Simulation summary

copper germanium telluride (Cu2GeTe3) (space group Cm, #8), Imm2 order by HSE06 -> calculated band gap 0.00 eV
ZrTa2Fe3 (space group P4/mmm), no spin by r2SCAN+SOC -> calculated band gap 0.00 eV
GeSi3O8 (space group P2/m, #10) by GW (G0W0 from PBE) -> calculated band gap 6.55 eV
TiPt2S3Se3 (space group P3m1), +1.6% biaxial strain in the (0001) plane, other dimensions held by HSE06+D3 -> calculated band gap 0.81 eV
ZnHg4Se2Te3 (space group I-4m2, #119), -0.5% biaxial strain in the (001) plane by HSE06 -> calculated band gap 0.16 eV
hexagonal tricobalt nitride, -0.5% biaxial strain in the (11-20) plane by r2SCAN -> calculated band gap 0.00 eV
monoclinic aluminum orthoniobate, +1.6% uniaxial strain along [010] by PBE0@PBE -> calculated band gap 6.23 eV
GeClBr (space group C2/m, #12) by LDA -> calculated band gap 2.24 eV
Mn3Pt5 (space group P2/m, #10), +1% biaxial strain in the (001) plane by HISS -> calculated band gap 0.00 eV
InScAl2N4 (space group I-4m2) by optB86b-vdW -> calculated band gap 1.95 eV
Al4Te4BrClI2 (space group P1, #1) by LDA -> calculated band gap 1.75 eV
Mg3HgZn4S8 (space group P3m1) by WC -> calculated band gap 1.27 eV